Computed values

We ran r2SCAN on P substituting for Al at the coincidence interface of RhAl(110) with O-terminated α-quartz SiO2(0001) (most stable site, one solute atom per 1.25 nm², matched at 10:6 surface cells, rotated by 0°, SiO2 strained by 0.9% and -1.1%) (remark: an idealized interface, with no sites tried inside the SiO2; the partner has distorted) and found that its minimum P-O distance from the solute is 1.64 angstrom, its q_Bader of the P solute is 0.74 e and its site volume of the P solute from Voronoi tessellation is 12.4 Å^3.